Computed values

La₂O₆S (space group C2/c), substitutional fluorine impurity at the oxygen site (FO), 8f site at (0.25, 0.49, 0.62)
functional: r²SCAN with HSE06 band edges
zero-phonon line for hole capture in charge state 0: 5.77 eV
Franck–Condon shift for hole capture at charge 0: 1.07 eV
average vibrational quantum for hole capture by a center of charge 0: 48 meV
Huang–Rhys factor S (lower bound, hole capture, q = 0): 22.2
classical barrier for nonradiative hole capture in charge state 0: 5.17 eV
emission peak energy for radiative hole capture in charge state 0: 4.70 eV

MnN₂Se₂ (space group C2/m), (001) facet, terminated by Se over Mn and, on the other side, terminated by N over N
functional: r²SCAN+rVV10
mean surface excess energy per unit area: 0.084 J/m²
cleavage energy: 10.5 meV/Å^2
mean surface stress (fxx + fyy)/2 (tension positive): 0.1 N/m

Li₇O₆Ta (space group R3), pair of Li_Ta and Ta_Li antisite defects, charge: 0
functional: DFT (r2SCAN)
swap energy ΔE_swap for two nearby atoms: 2.53 eV

chalcopyrite MgP₂Sn, substitutional oxygen impurity at the phosphorus site (OP)
functional: r²SCAN with HSE06 band edges
emission linewidth at 300 K for hole capture by the -1 charge state: 0.34 eV

2H-Se₂W, substitutional tin impurity at the tungsten site (SnW)
functional: r²SCAN+rVV10 with HSE06 band edges
(+/0) level relative to the valence band maximum: 0.10 eV
(+/0) level's depth below the conduction band minimum: 1.40 eV
(0/-) level relative to the valence band maximum: 0.55 eV
(0/-) level's depth below the conduction band minimum: 0.95 eV
(-/2-) level relative to the valence band maximum: 1.05 eV
(-/2-) level's depth below the conduction band minimum: 0.45 eV

Au₂F₈Zn (space group C2/m)
functional: r²SCAN+rVV10
energy cost of exfoliation per unit area (ΔE_exf): 24.8 meV/Å^2
E_exf: 65 meV per atom
monolayer ionization potential: 8.47 eV
monolayer EA: 6.13 eV

GaO₄V (space group Cmcm), (010) facet, terminated by a half layer of Ga over 2 O
functional: DFT (r2SCAN)
outward relaxation of surface Ga atoms relative to the slab center: -1.13 angstrom

BaMg₃N₄Ti (space group Cm), magnesium-on-titanium antisite defect (MgTi)
functional: r²SCAN with HSE06 band edges
remark: further charges may be stable
PL FWHM (300 K, electron capture, initial charge -1): 0.40 eV